Computed values

- h-BN [P6_3/mmc], substitutional magnesium impurity at the boron site paired with a substitutional magnesium impurity at the boron site, at the measured lattice, charge 0, atom: Mg with 5 N at 1.95 to 2.43 Å and 2 B at 2.34 to 2.43 Å, part of the defect: r2SCAN Mg Bader charge q (ground state) 1.64 e
- solid Cr(C12H18)(CO)3 (C12H18 has SMILES Cc1c(C)c(C)c(C)c(C)c1C), Pbca molecular crystal, 8 f.u. per primitive cell: r2SCAN-D4//rev-vdW-DF2 (remark: the same calculation in rev-vdW-DF2 missed its lab check on differences between like compounds) energy of sublimation in the static-lattice approximation 116.7 kJ/mol, ΔH_subl at T = 298 K 111.9 kJ/mol, change in D4 dispersion energy on sublimation (static, gas minus crystal) 66.3 kJ/mol
- amorphous Ga-Zn-O with Ga:Zn = 1:2, Zn atom (bonded to 4 O; 3.87 Å from the defect) at interstitial H (charge -1; as H on metal; nearest metals Zn at 1.6 Å, Zn at 1.7 Å, Zn at 2.9 Å, Zn at 3.1 Å and Ga at 3.2 Å): LAK on r2SCAN geometries (remark: such values missed their lab check; a learned potential made the glass; usually not the lowest form at this charge) C_Q (e²qQ/h) of ⁶⁷Zn 24.8 MHz
- antipolar o-HfO2 (Pbca) with 6.25% of cation sites occupied by Y and 3.12% by Mo, zero stress, one Hf29Y2MoO64 special quasirandom structure (SQS): r2SCAN (remark: not checked against measurements) calculated band gap (counting any defect levels) 2.18 eV
- β-Si3N4, hydrogen interstitial paired with a nitrogen-site vacancy, 3-fold Si-coordinated N site, mean distance 1.73 Å, total magnetic moment 0 μB for q = +2 and 1 μB for q = +1: r2SCAN (remark: one charge is never the lowest (negative U); other motions may carry the capture; such barriers missed their lab check, and real ones can be far lower) nonradiative electron capture barrier in the Marcus approximation, charge state +2 before capture 0.79 eV
- a single Al adatom on Ni(111) under 1.5% of biaxial tension: transition-state theory on RPBE (remark: not checked against measurements; only a scale, as the barrier is under 3 kT) site-to-site jump frequency per path along the easiest direction at 100 °C 2.6e+11 s⁻¹, site-to-site jump frequency per path along the easiest direction at 250 °C 5.2e+11 s⁻¹, site-to-site jump frequency per path along the easiest direction at 400 °C 7.7e+11 s⁻¹
- PdSi [Pnma], rearranged defect that replaces one Si with N: r2SCAN (remark: not checked against measurements; may depend on the cell's size) formation energy relative to that of off-center N on Si's site -0.59 eV
- Ir(111), with a quarter layer of O in fcc hollows (2×2), band of the bend of CH bonded to two C and Ir (the 6th highest in wavenumber of 6 such; 3 modes per cell) at the reacting site after the step RuCp2 → Ru(C5H5)* + C5H5*, 1.0 nm² cell: r2SCAN+rVV10 (remark: not checked against measurements; the product may have lower forms) infrared intensity per cell for polarization perpendicular to the surface 7.9 km/mol
- bare CoSi2(111), ending in a Si-Co-Si trilayer, ordered monolayer of the phosphonic acid C18H39O3P (R-PO(OH)2 → RPO3H* + ½ H2, R = octadecyl), 3.28 molecules per nm², 2 per cell: rev-vdW-DF2 (remark: this kind of calculation missed its lab check) SAM thickness (uncoated surface's top atom to molecules' top atom, H atoms excluded) 16.5 Å
- gaseous IrMe2, name: dimethyliridium: binary-encounter-Bethe (BEB) theory on G0W0 levels//ωB97X-D3(BJ) (remark: not checked against measurements) total EI cross section (8 eV) 0.00689 Å², total EI cross section (10 eV) 0.811 Å², total EI cross section (12 eV) 1.93 Å², total EI cross section (15 eV) 3.92 Å², total EI cross section (20 eV) 7.34 Å², total EI cross section (30 eV) 11.6 Å²
- bare (0001)-oriented cobalt surface, C atom (bonded to 2 H, C and Al; C-C 1.53 Å, C-Al 2.03 Å) of intact adsorbed AlEt3, 1.19 nm⁻² coverage: PBEsol ΔSCF on r2SCAN+rVV10 geometries (remark: not checked against measurements; partly dissociated, with a bond stretched by over 18%; at best metastable, as a reacted form is lower) core-level C 1s binding-energy shift (relative to C bonded to 2 H, C and Al in gaseous AlEt3, after adding the adsorbate-free surface's work function) -1.10 eV
- SiC [P6_3mc], boron replacing silicon at the carbon-core 90° Shockley partial basal dislocation, 4H polytype, Burgers vector 1/3⟨1-100⟩, line along ⟨11-20⟩, glide plane (0001), core structure: glide set, with the single-period reconstruction, one defect per 12.3 Å of line: dielectric-dependent r2SCAN hybrid on r2SCAN geometries (remark: the same calculation in r2SCAN missed its lab check in Si) binding energy to the dislocation in charge state -1 (positive = attractive) 0.55 eV
- monoclinic ZrO2, substitutional fluorine impurity at the oxygen site paired with a substitutional fluorine impurity at the oxygen site, charge +1, spin 1/2, on the O site with 3 Zr at a mean 2.09 Å and the O site with 3 Zr at a mean 2.09 Å, about C1 symmetry, nucleus: Zr with 7 O at 2.07 to 2.27 Å, 3.28 Å from the atom with the most spin: PBEsol on HSE06 geometries site spin magnetisation (Voronoi-cell integration) 0.117 electrons
- outward N diffusion at Ru(10-10), surface coverage of 10.1 N atoms per nm², 7 per supercell, most weakly adsorbed atom going from its most favorable site no deeper than 2.15 Å to its most favorable surface site, the rest left on the surface: rev-vdW-DF2 + harmonic transition-state theory (remark: not checked against measurements; metastable, as a structure with another adatom moved lies lower; the saddle leads to a state with another adatom moved) log₁₀ rate constant (s⁻¹) at 200 °C 9.0, log₁₀ rate constant (s⁻¹) at 300 °C 9.7, log₁₀ rate constant (s⁻¹) at 400 °C 10.2
- H-terminated Si(111) (one H per surface Si atom), etch step (*Si)3SiBr + HCl(g) → (*Si)2SiBrCl + *SiH (HCl breaking the Si-Si back bond), simulation box with 1.15 nm² in-plane area: HSE06-D3(BJ)//r2SCAN+rVV10 (remark: r2SCAN+rVV10 missed its lab check on barriers; a higher saddle may lie on the way; a lower path may exist; other bonds change too) activation barrier relative to the adsorbed reactants 2.20 eV, transition state energy ETS referenced to the free reactants 1.98 eV, reverse activation energy from an intermediate 1.89 eV
- CaAg2 [Imma]: r2SCAN+SOC (remark: not checked against measurements) spin-summed Fermi surface area 19.9 Å⁻², ⟨vF⟩ 8.55 ×10⁵ m/s, Fermi-level DOS per atom 0.346 states/(eV atom)
- HfO2 [Pca2_1], hydrogen interstitial paired with a substitutional scandium impurity at the hafnium site, charge -2, C1 symmetry, local vibrational mode: the 3rd highest of 3: HSE06 at r2SCAN's lattice harmonic wavenumber ν̃ 1115 cm⁻¹
- rhombohedral YOF [R-3m], substitutional niobium impurity at the yttrium site: DD-RSH-CAM full width at half maximum of the emission band at 300 K for hole capture at charge +1 0.85 eV
- O adsorbed on clean Rh(111), coverage 16.1 nm⁻², periodic surface cell, 0.75 nm² in area: r2SCAN+rVV10 (remark: r2SCAN+rVV10's magnetism here may be an artefact; this method missed its lab check on level shifts) electronic work function 6.70 eV, ΔΦ relative to the unmodified surface 1.46 eV
- PtSSe/PtSe2 van der Waals bilayer midway between AbC AbC and AbC BcA stacking, upper PtSSe layer with S facing PtSe2, Se facing vacuum and Pt in between, anion positions in capital letters, lowest plane first, strained to remove the lattice mismatch: r2SCAN+rVV10 (remark: not checked against measurements) energy difference ΔE from the AbC AbC configuration 41.88 meV per unit cell, vertical separation between the closest atomic planes of neighboring layers 3.078 Å, electrostatic potential of the top vacuum region relative to the bottom one 545.3 mV
- the aqueous oxidation of the Si-Sb bond of SiH2(OH)-SbH2 (a cluster model of antimony-doped silicon) by H2SO5, 3 further explicit waters, etchant at 1 mol/L, its parts already together, one-step oxidation: PBE0-D3(BJ)/SMD//B3LYP-D4 (remark: this method missed its lab check; the change with temperature is unreliable; a lower path may exist) log10 of the per-bond transition state theory rate in s⁻¹ at 80 °C with 1 M preformed etchant complex 2.3, log10 of the per-bond transition state theory rate in s⁻¹ at 130 °C with 1 M preformed etchant complex 2.5
- magnesium- and niobium-codoped HfO2, space group Pbcn (No. 60), cation-site fractions 3.12% Mg and 6.25% Nb, zero stress, one Hf29Nb2MgO64 special quasirandom structure (SQS): HSE06 on r2SCAN+rVV10 geometries (remark: not checked against measurements) highest occupied level relative to that of the polar Pca2_1 phase, aligned at the anions -0.30 eV, anion-aligned conduction band edge, with the polar Pca21 phase's conduction band edge as zero 0.19 eV
- isolated Fe adatom on Zr(0001): r2SCAN+rVV10 (remark: this method missed its lab check on barriers; the adatom is metastable, as it's lower once it enters or rearranges the surface; functionals disagree on its spin; the slab's magnetism may be an artefact) surface migration energy by the hopping mechanism, easiest direction 0.128 eV
- single Rh adatom at a square-microfacet (A-type) step on the Pd(111) surface: r2SCAN+rVV10 (remark: the adatom is metastable, as it's lower once it enters or rearranges the surface; the slab's magnetism may be an artefact) adsorption energy difference between the foot of the step and the terrace (step minus terrace, negative if the step is favored) -1.127 eV